Computed values

Q: What does r2SCAN+rVV10 give for Al0.67Sc0.33N:Si,C (rock salt, Si cation fraction 2.08%, C anion fraction 2.08%) (fully relaxed Al31Sc16SiCN47 supercell, one special quasi-random structure)?
A: The average QTAIM atomic charge of Al is 2.52 e, the average QTAIM atomic charge of Sc is 1.89 e, the average QTAIM atomic charge of Si is 2.98 e, the average QTAIM atomic charge of N is -2.31 e and the average QTAIM atomic charge of C is -2.76 e.

Task: estimate the TASK result for interstitial hydrogen near the SiO2/Si(111) heterointerface (site in a-SiO2 at 3.4 Å from interface no. 1, bound to 1 O in the +1 state and to 1 Si in the -1 state) (remark: one site in one model; includes a wider rearrangement of the stack; its rebonding leaves an atom further out short of a bond; the H stays a proton, with its electrons on the stack's own atoms; the same calculation in HSE06 missed its lab check).
Answer: defect effective U parameter centered on charge state 0 -1.64 eV

Q: What does harmonic transition-state theory on RPBE//rev-vdW-DF2 give for the reaction Si3H8* → SiH3SiHSiH3* + H* on Co/Si-terminated CoSi(100) precovered with 3.2 Me-amd per nm² (1.56 nm² cell, Me-amd: N,N'-dimethylacetamidinate) (remark: the layer rearranges into a lower form than its reference; the layer has a lower arrangement that the search missed; the barrier may be far too high, as the path may not begin at the reactant's lowest pose)?
A: The log10 of the reverse rate constant in s⁻¹ at 300 °C, per site at unit coverages is -0.2.

Task: estimate the DFT-r2SCAN result for interfacial Mn at coincident Rh(111)/Ti(0001) (one impurity atom per 1.00 nm², near-coincidence match of 16:13 surface cells, in-plane rotation 13.9°, misfit accommodated by straining the titanium 1.6% and 1.6%) (remark: not checked against measurements; an idealized interface, with no sites tried inside the Ti).
Answer: solute binding energy at the most stable site relative to a substitutional site in bulk Rh, negative if bound -0.04 eV

Task: estimate the rev-vdW-DF2 on r2SCAN+rVV10 geometries result for one N2 molecule in Si30B8O72 model of borosilicate glass with four B for every 15 Si (remark: not checked against measurements; the glass is a bond-switching model).
Answer: incorporation energy at the lowest-energy site (relative to the isolated gas species, negative if bound, median of 5 supercells) -0.29 eV

Task: estimate the DFT-r2SCAN result for interstitial Sb in zinc-blende InP [F-43m] (in the lowest form on its migration path) (remark: a rival form or path lies close; this method missed its lab check).
Answer: relaxation volume at charge +1, Fermi level at the top of the valence band 37.9 Å^3 and trace of the relaxation volume tensor for q = +1, EF at the CBM 51.6 Å^3

Q: What does r2SCAN+rVV10 give for the reaction Si3H8(g) → Si3H7* + H* (dissociative adsorption) at neighbouring atoms of two dimers in one row (bare Ge and bare Ge) on clean Ge(001)-(2×1) surface (cell cross-section 2.56 nm² parallel to the surface) (remark: not checked against measurements)?
A: The adsorption energy before reaction (negative if bound) is -0.79 eV and the energy of reaction, from isolated reactants to product is -1.81 eV.

Q: What does r2SCAN+rVV10 give for 2H-MoTe2 (space group P63/mmc) doped with 1.6×10²¹ cm⁻³ iodine occupying 6.25% of the tellurium sites (bulk layered crystal, periodic neutral dopants, undoped r2SCAN+rVV10 lattice, site symmetry 3m) (remark: not checked against measurements; another form is close in energy, and other methods may prefer it)?
A: The Δa/a per unit doping concentration is 0.55 Å^3 and the theoretical bandgap shift caused solely by the dopants' lattice strain is 0.025 eV.

Q: What does DFT-r2SCAN give for an Ag atom inserted into amorphous LaAlO3 (mean of per-cell minimum-energy sites) (remark: not checked against measurements; a learned potential made the glass)?
A: The (+/-) level relative to the valence band maximum is 3.06 eV.

Q: What does DFT-HSE06 give for a complex of a B substitutional on C and a B substitutional on C (B_C–B_C) in beta-silicon carbide (3C polytype, charge -1, spin 1/2, about C2v symmetry, nucleus: C with 4 Si at 1.87 to 1.90 Å, 3.11 Å from the atom with the most spin, mean of 4 alike)?
A: The smallest-magnitude principal value of the ¹³C hyperfine tensor is 0.48 MHz, the A(¹³C) principal value (second largest in magnitude) is 0.70 MHz, the ¹³C hyperfine tensor eigenvalue with the largest absolute value is 3.70 MHz and the core-polarization correction to the ¹³C Fermi-contact hyperfine coupling is -1.03 MHz.

Q: What does PBEsol (partly with r2SCAN force constants) + T-matrix and Boltzmann transport give for an Au substitutional on Hf (Au_Hf) in monoclinic hafnium oxide [P2_1/c] (1×10²⁰ cm⁻³ defects in the -3 charge state, Au displaced on relaxation into an interstitial–vacancy-like pair, without phonon–carrier scattering) (remark: the same calculation in r2SCAN missed its lab check on dopants that give free carriers; the host's anharmonic force constants fit less well than usual)?
A: The mean phonon-defect scattering rate at 1.5 THz (mass perturbation only) is 0.016 ns⁻¹, the mean phonon-defect scattering rate at 2 THz (mass perturbation only) is 0.064 ns⁻¹, the mean phonon-defect scattering rate at 3 THz (mass perturbation only) is 0.58 ns⁻¹, the mean phonon-defect scattering rate at 4 THz (mass perturbation only) is 1.4 ns⁻¹, the mean phonon-defect scattering rate at 6 THz (mass perturbation only) is 1.7 ns⁻¹ and the mean phonon-defect scattering rate at 8 THz (mass perturbation only) is 0.27 ns⁻¹.

Task: estimate the r2SCAN with a full core hole result for a hydroxyl's O at interstitial H (charge +1) in a-In–Ga–Zn–O with cation ratio In:Ga:Zn = 4:2:3 (remark: such values missed their lab check; a learned potential made the glass; some sites aren't minima in HSE06; some sites include a lasting rearrangement of the glass).
Answer: avg. O K-edge XAS ΔE_onset (6 sites bonded to 2 In + 1 Zn, ref. same atom without defect) 1.81 eV, ΔE_onset(O K-edge), defect minus pristine at the same atom, mean of 4 sites bonded to 3 In 2.09 eV, shift of the intensity-weighted mean energy of the oxygen K-edge absorption from the same atom's defect-free value, averaged across 24 sites 0.93 eV, change in centroid energy of an atom's O K-edge absorption on introducing the defect, lowest of 24 sites 0.45 eV and shift in the centre of gravity of the O K-edge absorption with respect to the same atom in the absence of the defect, maximum across 24 sites 1.41 eV

Task: estimate the r2SCAN+rVV10 result for a 4-cation-layer (0001) free-standing slab of La2O3 in the hexagonal P-3m1 phase (each face carrying 2 additional O as peroxide per 53 Å² cell, 2 × 2 lateral supercell, indexing cell 3.9 × 3.9 × 6.1 Å) (remark: not checked against measurements).
Answer: interlayer separation Δz between cation planes 1 and 2 (plane 1 at the surface, two-face average) 3.388 angstrom and interlayer separation Δz between cation planes 2 and 3 (plane 1 at the surface, two-face average) 3.126 angstrom

Q: What does B3LYP-D4/C-PCM give for the aqueous cleavage of the Si-C bond of Si(OH)F2-CH2SiH3 (a cluster model of SiC or SiCO) by water (helped by ethylenediamine) (with 3 extra explicit water molecules and 1 M etchant, via an associative route) (remark: this method missed its lab check)?
A: The Gibbs free energy increase at 25 °C between the two points that define the ωB97M-V barrier is 134.2 kJ/mol.

Task: estimate the LAK on r2SCAN geometries result for MgZnO2 (Pmc21) with Ta on 6.25% of the Mg sites (1.3×10²¹ cm⁻³) (ordered alloy, periodic array of neutral dopants, at the undoped r2SCAN lattice, site symmetry 1, no spin-orbit coupling) (remark: not checked against measurements; another form is close in energy, and other methods may prefer it).
Answer: ratio of doped to pristine band group velocity at the Fermi level, with supercell folding corrected for 0.79, Fermi-surface spectral weight of the unfolded band 76 %, Ta contribution to the band at the Fermi level 16 % and projected weight of the undoped band on the atom to be replaced, at the Fermi surface 0.6 %

Task: estimate the rev-vdW-DF2 on r2SCAN+rVV10 geometries result for one H2O molecule in a-LaAlO3 (min.-energy site, 1 cell, d(center–nearest atom) = 2.26 Å in pristine glass, min. contact d(H···O) = 1.44 Å) (remark: not checked against measurements; a learned potential made the glass; for the intact gas, which may also react with the glass; a lower site may be missing).
Answer: solution energy E_sol (gas-phase reference, negative = bound) -0.54 eV

Q: What does DFT-r2SCAN give for a Zn atom (bonded to 5 O; 3.75 Å from the defect) at an O vacancy (charge 0; the missing O was bonded to 1 In, 1 Ga and 2 Zn; nearest metals Ga at 1.7 Å, Zn at 2.0 Å, In at 2.4 Å, Zn at 2.5 Å and Ga at 3.2 Å) in a-In–Ga–Zn–O with cation ratio In:Ga:Zn = 3:2:1 (remark: such values missed their lab check; a learned potential made the glass)?
A: The zinc-67 quadrupolar coupling C_Q is -7.6 MHz and the quadrupole asymmetry parameter η is 0.81.

Q: What does DFT-r2SCAN give for a complex of substitutional B and substitutional Ge (B_C–Ge_C) in diamond (carbon) (charge 0, C3v symmetry, atom: the defect's B, with 3 C and 1 Ge as neighbours)?
A: The Einstein frequency along the stiffest axis (all other atoms fixed) is 1029 1/cm, the Einstein wavenumber along the intermediate principal axis (all other atoms fixed) is 1022 1/cm and the Einstein wavenumber along the softest principal axis (all other atoms fixed) is 993 1/cm.

Task: estimate the DFT-HSE06 result for a complex of a Ge substitutional on Al and the N vacancy (Ge_Al–V_N) in 2H-aluminum nitride (charge -3, spin 1/2, about Cs symmetry, nucleus: Al with 3 N at 1.90 to 1.93 Å and 1 Ge at 2.34 Å, 2.34 Å from the atom with the most spin, mean of 2 alike).
Answer: ²⁷Al quadrupolar coupling constant -5.24 MHz, η 0.83, Voronoi spin population of the atom 0.109 electrons, local s-channel spin population (PAW-sphere projection) 0.011 electrons, atomic p spin population ρp (PAW sphere) 0.020 electrons and integrated d spin density inside the atomic PAW sphere 0.006 electrons

Q: What does rev-vdW-DF2 give for gaseous GaC13H29N2O2, the monomer of Ga2(C12H26N2O2)2(Me)2 (C12H26N2O2 has SMILES CN(C)CCN(CC(C)(C)[O-])CC(C)(C)[O-]) (from the P21/c crystal, 2 f.u. per primitive cell, hypothetical, assumed isostructural with the Al analogue)?
A: The magnitude of the molecular dipole is 5.11 D.

Q: What does HSE06 on r2SCAN+rVV10 geometries give for Sr/Nb co-doped orthorhombic Pbcn HfO2 with 3.12% Sr and 6.25% Nb on the cation sites (fully relaxed Hf29Nb2SrO64 supercell, one special quasi-random structure) (remark: not checked against measurements)?
A: The total energy relative to the ferroelectric orthorhombic phase (Pca21) is -7.6 meV per formula unit.

Q: What does DD-PBE0 on HSE06 geometries give for a complex of a Si substitutional on Al and a Zr substitutional on Al (Si_Al–Zr_Al) in α-alumina [R-3c] (charge -1, spin 1/2, about C1 symmetry, nucleus: O with 2 Al at 1.71 to 1.75 Å and 1 Zr at 2.11 Å, 2.11 Å from the atom with the most spin) (remark: this charge is never the stable one)?
A: The isotropic hyperfine parameter a for ¹⁷O is -4.73 MHz, the electron–nuclear dipolar coupling constant T for ¹⁷O (A∥ = A_iso + 2T) is -7.01 MHz, the quadrupolar coupling constant χ of oxygen-17 is -3.23 MHz and the Voronoi spin population of the atom is 0.069 electrons.

Q: What does DFT-r2SCAN give for interstitial H in non-crystalline In-Mg oxide of metal ratio In:Mg = 5:1 (145-atom supercell, sample 4, EF at the CBM, referenced to ½H2) (remark: a learned potential made the glass; the activation energy is too high, to judge by measurements on In-Ga-Zn oxides)?
A: The ΔEf(min) + ΔEm(long-range) for charge state +1 is -0.21 eV.

Task: estimate the RPBE//rev-vdW-DF2 result for the reaction ScCp2Cl* → ScCp2* + Cl* on Al/Sc-terminated Al3Sc(111) precovered with 2.5 (Cp) per nm² (2.03 nm² of surface per periodic cell) (remark: an adsorbed state may be short-lived; the surface itself rearranges).
Answer: energy barrier for the surface reaction from the adsorbed initial state 1.28 eV

Task: estimate the LAK on r2SCAN geometries result for an O atom (bonded to 3 Ga at 1.86 to 1.89 Å) in amorphous gallium zinc oxide with an atomic Ga:Zn ratio of 1:1 (melt-quench model no. 6, without defects) (remark: such values missed their lab check; a learned potential made the glass).
Answer: oxygen-17 quadrupolar coupling C_Q 5.57 MHz

Task: estimate the DFT-HSE06 result for an interstitial O atom close to the interface of a-Al2O3 with bixbyite-type In2O3(001) (0.0 Å into the amorphous Al2O3 from interface 2, bonded to 1 Al + 1 In + 1 O at charge +2, bonded to 4 In at charge -2) (remark: one site in one model).
Answer: spin-only total magnetic moment of the supercell, charge state 0 0.00 Bohr magnetons, shortest bond distance from the O atom, to a neighboring O, charge state 0 1.436 angstrom and intrinsic atomic orbital (IAO) partial charge of O in charge state 0 -0.43 e

Q: What does DFT-r2SCAN give for a Zn atom (bonded to 4 O; 3.25 Å from the defect) at interstitial H (charge -1; as a hydroxyl; nearest metals Ga at 2.1 Å, Ga at 2.3 Å, In at 2.4 Å, Zn at 2.7 Å and Zn at 3.2 Å) in a-In–Ga–Zn–O with cation ratio In:Ga:Zn = 2:3:1 (remark: not checked against measurements; a learned potential made the glass; the structure isn't a minimum in HSE06; metals trap two of the electrons, and in HSE06 such forms are almost never as stable as charge +1; without the cell's charged background, about 0.2 eV higher per unit of positive charge; with the core hole its sign may differ)?
A: The ΔEB(Zn 1s, initial state) with respect to the pristine-film Zn average is -0.08 eV and the initial-state Zn 1s core-level shift (CLS) from the same atom's binding energy in the pristine structure is 0.00 eV.

Task: estimate the r2SCAN on HSE06 geometries result for a Tc substitutional on Si (Tc_Si) in β-silicon nitride (charge 0, spin 1/2, about Cs symmetry, nucleus: N with 2 Si at 1.71 Å and 1 Tc at 2.02 Å, 2.02 Å from the atom with the most spin) (remark: in a test radical the isotropic part was over 25% off the all-electron value).
Answer: ¹⁴N Fermi contact hyperfine constant -2.82 MHz and axial part b of the ¹⁴N hyperfine interaction (A∥ = a_iso + 2b) 0.77 MHz

Task: estimate the rev-vdW-DF2//r2SCAN+rVV10 result for the reaction Cu(CH3COO)* + Cl* + CH3COOH(g) → Cu(CH3COO)2* + HCl(g) at a top Cu atom (originally bonded to 4 Cl) on CuCl2(001) slab (simulation cell with a 1.67 nm² cross-section parallel to the surface) (remark: not checked against measurements; a lower magnetic state may exist; its electronic state is in doubt).
Answer: reaction energy of the ligand's uptake 0.53 eV

Q: What does r2SCAN ΔSCF give for a complex of a B substitutional on Si and an Y substitutional on Hf (B_Si–Y_Hf) in zircon-type hafnium silicate (charge 0, atom: Y with 8 O at 2.18 to 2.64 Å, part of the defect) (remark: such values missed their lab check, which had only other elements)?
A: The Y 3d core-level shift with respect to Y_Hf in the -1 charge state is 0.79 eV, the initial-state contribution to the Y 3d core-level shift relative to substitutional Y on the Hf site in charge state -1 is 0.85 eV and the final-state contribution to the Y 3d core-level shift relative to Y on the Hf site in charge state -1 is -0.06 eV.

Q: What does HSE06 ΔSCF on r2SCAN geometries give for an In atom (neighbours O at 2.16, 2.19, 2.24, 2.24 and 2.29 Å; H at 1.89 Å; nearest metal In at 3.29 Å; 1.89 Å from the defect) at an O vacancy holding one H (charge +1; as H on metal; the missing O was bonded to 4 In; nearest metals In at 2.0 Å, In at 2.2 Å, In at 2.3 Å, In at 2.6 Å and In at 3.6 Å) in amorphous indium gallium oxide with an atomic In:Ga ratio of 2:1 (remark: not checked against measurements; a learned potential made the glass; without the cell's charged background, about 0.2 eV higher per unit of positive charge)?
A: The In 3d core-level binding energy shift relative to the In average in the defect-free film is 0.08 eV.

Q: What does rev-vdW-DF2 give for the elementary step RhCl3* → RhCl2* + Cl* on RhAl(110) (Al/Rh termination, Rh precoverage 15.8 nm⁻²) (1.01 nm² of surface per periodic cell) (remark: this method missed its lab check on clean surfaces' barriers; the surface itself rearranges)?
A: The transition-state energy relative to the gas-phase reactant is -5.08 eV.